Sc incorporated on the Si sublattice neighboring a vacancy on the C sublattice in 4H-SiC (4H host, C-sublattice h site and Si-sublattice k site, -2 charge state, spin-1/2, near-Cs symmetry) was studied in DD-PBE0 on HSE06 geometries, where its N↑ − N↓ summed over all C atoms equals 0.25 electrons, its N↑ − N↓ summed over all Sc atoms equals 0.21 electrons and its N↑ − N↓ summed over all Si atoms equals 0.54 electrons.

Ti on a lattice site in diamond (C) (q = +1, S = 1/2, approximately C1 symmetry) was studied in PBEsol on HSE06 geometries, where its N↑ − N↓ summed over all C atoms equals 0.85 electrons and its N↑ − N↓ summed over all Ti atoms equals 0.15 electrons.